Computed values

In the lab, CuBr2 (C2/m) shows a formation enthalpy of -34 kcal/mol (298 K). CuBr2 (No. 12) was studied in r2SCAN+rVV10, where its E_f equals -0.42 eV/atom. Sr2BeSi2O7 (P-421m) was studied in r2SCAN, where its E_f equals -3.22 eV/atom. Within r2SCAN, Rh3Se8 (R-3) is found to have an E_f of -0.46 eV/atom. Li4FeSb2 (No. 28) was studied in r2SCAN, where its E_f equals -0.49 eV/atom. Within r2SCAN, Ca3ZnMnO6 (No. 167) is found to have an E_f of -2.68 eV/atom. Cd2InTe2I3 (No. 156) was studied in r2SCAN+rVV10, where its E_f equals -0.58 eV/atom. Within r2SCAN, CaPd2B2C (No. 139) is found to have an E_f of -0.46 eV/atom. ReAlSi (No. 63) was studied in r2SCAN, where its E_f equals -0.47 eV/atom. Within r2SCAN+rVV10, Tl2Te2Br (No. 139) is found to have an E_f of -0.47 eV/atom. CsHgCl3 (No. 127) was studied in r2SCAN+rVV10, where its E_f equals -1.50 eV/atom. Within r2SCAN, Th2Pd3Ge4 (No. 63) is found to have an E_f of -0.79 eV/atom. Within r2SCAN+rVV10, PbCeThO6 (No. 44) is found to have an E_f of -2.90 eV/atom. Sr3GeO (No. 62) was studied in r2SCAN+rVV10, where its E_f equals -1.64 eV/atom. Within r2SCAN, LaNiPO (No. 129) is found to have an E_f of -2.13 eV/atom. Within r2SCAN+rVV10, CsTlI3 (Cmcm) is found to have an E_f of -0.98 eV/atom. Li2TlCu2Te3 (No. 115) was studied in r2SCAN, where its E_f equals -0.49 eV/atom. Within r2SCAN, SnTeF6 (Fdd2) is found to have an E_f of -2.28 eV/atom. YSnAs2 (No. 123) was studied in r2SCAN+rVV10, where its E_f equals -0.87 eV/atom. Sr3Ir4Ga4 (I-43m) was studied in PBEsol, where its E_f equals -0.53 eV/atom. Within r2SCAN+rVV10, Cs2NbO3F (No. 36) is found to have an E_f of -2.81 eV/atom. Within HSE06, LiBaP (No. 194) is found to have an E_f of -1.05 eV/atom. TiMoRe2 (No. 225) was studied in PBE, where its E_f equals -0.28 eV/atom. Sm2SiO4Te (No. 57) was studied in r2SCAN, where its E_f equals -3.18 eV/atom. KTlF2 (No. 123) was studied in optB86b-vdW, where its E_f equals -2.31 eV/atom.